Computed values

r²SCAN predicts that Ba2Pd6ZnAs (C2/m) has a reflectance dip wavelength of 670 nm and a dip reflectivity R_dip of 47 %.
r²SCAN+U+rVV10 gives molysite (FeCl3) (R-3) a magnetic moment of 0.00 μB per atom.
r²SCAN+rVV10 gives YGaTe₃ (Ama2) (remark: elastically unstable) a theoretical density of 5.04 g/cm3.
r²SCAN predicts that Ce₂PrNd₃N₆ (C2/m) has a μ_tot (excl. Pr 4f and Nd 4f moments) of 0.00 μB per formula unit.
r²SCAN predicts that Na₃B₆O₁₀Br (Pnma) has an electron effective mass of 0.54 mₑ.
r²SCAN+rVV10 predicts that AgBiIn₄Se₈ (R3m) has a band center ε_5s − E_F of occupied In states of -6.07 eV, an In 5p orbital occupancy per atom of 1.6, a Se 4p orbital occupancy per atom of 4.6 and a band center ε_4p − E_F of occupied Se states of -2.48 eV.
r²SCAN predicts that Ba₃AlSn₃ (C2/m) has a K_0 of 31 GPa.
r²SCAN gives YbAuIn (P6̄2m) a mean Bader charge on ytterbium atoms of 1.42 e, a mean Bader charge on gold atoms of -1.46 e and a mean Bader charge on indium atoms of 0.03 e.
r²SCAN gives Sc₄W₂Al₃C₃ (C2/c) a Fermi-level DOS including spin-orbit effects of 0.40 per eV per atom and an atomization energy per atom with SOC of 5.94 eV atom⁻¹.
r²SCAN gives ordered Mg₀.₁₈₇₅Zn₀.₈₁₂₅ (Amm2) a NN Zn–Zn separation of 2.68 Å and a closest Mg–Zn contact distance of 2.77 Å.
r²SCAN predicts that beta-oxovanadium(V) phosphate (Pnma) has a band gap pressure coefficient of 6.5 meV/GPa, a computed V(dE_g/dV) of -0.26 eV, a computed dE_g^dir/d ln V of -0.22 eV and a bulk modulus of elasticity of 40.5 GPa.
r²SCAN+rVV10 predicts that Tl₂Sn₂S₅ (C2/c) has an elastic stiffness constant C44 of 12.4 GPa, an elastic stiffness constant C55 of 19.6 GPa, an elastic stiffness constant C66 of 23.3 GPa, an elastic stiffness constant C15 of -0.7 GPa, an elastic stiffness constant C25 of 1.3 GPa and an elastic stiffness constant C35 of -0.9 GPa.